{"formula": "PH3 adsorbate on bixbyite In2O3(111) bearing 10.1 F per nm² from fluorination", "case": "molecularly adsorbed at 0.56 per nm²", "xc": "r2SCAN+rVV10", "remark": "electrons probably enter the slab's conduction band, so it's sensitive to the cell and method; a lower structure may have been missed; one of several forms of this termination", "d_min(P_ads-O_surf) [Å]": 1.57, "largest Δr(P–H) upon adsorption [Å]": -0.025}